Calculated properties

Q: What does r2SCAN give for Cs2BeTiO4 (space group #216)?
A: The density is 4.92 g/cm³, the energy above competing phases is 44 meV/atom and the cohesive energy is 5.32 eV/atom.

Q: What does r²SCAN+rVV10 give for Na2PdF4 (space group #14)?
A: The density is 4.07 g/cm³, the energy above competing phases is -23 meV/atom and the cohesive energy is 3.81 eV/atom.

Q: What does r²SCAN+rVV10 give for Li2CdCl4 (space group #166)?
A: The density is 2.77 g/cm³, the energy above competing phases is 85 meV/atom and the cohesive energy is 3.14 eV/atom.

Q: What does r2SCAN give for YNiB4 (space group #65)?
A: The density is 5.49 g/cm³, the energy above competing phases is 66 meV/atom, the cohesive energy is 6.16 eV/atom and the states at Fermi level is 0.33 per eV per atom.

Task: estimate the r²SCAN+rVV10 result for LaCu2P2 (space group #139) (nonmagnetic calculation).
Answer: density 6.46 g/cm³, cohesive energy 4.76 eV/atom and states at Fermi level 0.293 per eV per atom

Q: What does r²SCAN+rVV10 give for Cs2Sn2O3 (space group Pmmn)?
A: The density is 5.15 g/cm³ and the cohesive energy is 4.06 eV/atom.
As measured, Cs2Sn2O3 (orthorhombic, Pnma) has a density of 4.84 g/cm³.

Q: What does r2SCAN give for BOF (boron fluoride oxide) (space group #29)?
A: The density is 2.65 g/cm³, the energy above competing phases is -16 meV/atom and the cohesive energy is 6.06 eV/atom.

Q: What does r2SCAN give for α-tungstia (space group #130)?
A: The density is 7.11 g/cm³, the energy above competing phases is 5 meV/atom and the cohesive energy is 6.43 eV/atom.
Experimentally, WO3 (P21/c) has a density of 7.16 g/cm³ and a cohesive energy of 2439.8 kJ/mol (atomisation enthalpy at 298 K).

Task: estimate the r²SCAN+rVV10 result for Nb2O4BrCl (space group #31).
Answer: density 4.03 g/cm³, energy above competing phases 22 meV/atom and cohesive energy 5.90 eV/atom

Q: What does r2SCAN give for HfNF (space group #43)?
A: The density is 9.56 g/cm³ and the energy above competing phases is 27 meV/atom.

Q: What does r²SCAN+D4 give for CuKrBr (space group P4/nmm)?
A: The density is 4.28 g/cm³ and the energy above competing phases is 47 meV/atom.

Task: estimate the r2SCAN result for L12 ZrAl3 (space group Pm-3m).
Answer: density 4.20 g/cm³, energy above competing phases 23 meV/atom, cohesive energy 4.62 eV/atom and states at Fermi level 0.41 per eV per atom
As measured, ZrAl3 (tetragonal, I4/mmm) has a density of 4.1 g/cm³.

Q: What does r2SCAN give for ThRh (space group Cmcm)?
A: The density is 11.99 g/cm³, the energy above competing phases is -131 meV/atom, the cohesive energy is 6.69 eV/atom and the states at Fermi level is 0.58 per eV per atom.

Task: estimate the r2SCAN result for NaAlGe3O8 (space group #8).
Answer: density 4.95 g/cm³ and cohesive energy 5.14 eV/atom

Q: What does r2SCAN give for LaCuS2 (space group #14)?
A: The density is 5.33 g/cm³ and the cohesive energy is 5.13 eV/atom.
Experimentally, it has a density of 5.29 g/cm³ (monoclinic, single crystal, directly measured density).

Q: What does PBE give for Sr2Pt2In (space group #71)?
A: The density is 8.77 g/cm³, the energy above competing phases is 33 meV/atom, the cohesive energy is 4.11 eV/atom and the states at Fermi level is 0.53 per eV per atom.